Calculated properties

tantalum metal in Im3̄m, substitutional chromium impurity (CrTa) by r²SCAN (remark: not checked against measurements) → Cr defect formation energy (reference: elemental bulk Cr) 0.65 eV
ruthenium monosilicide in Pm3̄m, rhenium-for-silicon substitution (ReSi), chemical potentials bounded by the elemental phases or spontaneous vacancy formation, competing compounds not considered by PBEsol on r2SCAN geometries (remark: not checked against measurements; may not be converged with the cell's size) → solution energy of Re under Ru-rich conditions, relative to bulk Re 2.91 eV, solution energy of Re under Si-rich conditions, relative to bulk Re 3.83 eV
ZrC in Fm-3m, Pd on C's site by r²SCAN (remark: not checked against measurements) → dissolution energy of Pd with bulk Pd and diamond as reference states 3.45 eV
titanium disilicide in Fddd, interstitial rhenium (Reᵢ) by r²SCAN (remark: not checked against measurements; it pushes an atom of Ti off its site) → Re defect formation energy (reference: elemental bulk Re) 2.75 eV